First-principles data

crystal  symmetry  method  result
GePb2O6  C2  DFT (PBEsol)  volume 13.2 Å³/atom
ordered Hf0.5Zr0.5Ge0.5Si0.5S4  I-4  MACE-MPA-0 (machine-learned potential)  B0 92 GPa
AlSn  P-6m2  DFT (PBE)  length of lattice vector a 4.268 Å; cell length c 3.219 Å; ρ_calc 4.765 g/cc; ⟨dNN⟩ 2.943 Å; shortest Al nearest-neighbour distance 2.943 Å; longest Al–X distance (X = first-shell neighbor) 3.219 Å
Ca2Fe2SiO7  P21  PBE+U  length of lattice vector a 5.199 Å; lattice parameter b 8.001 Å; cell length c 7.944 Å; angle between the a and c axes of the conventional cell 90.50 degrees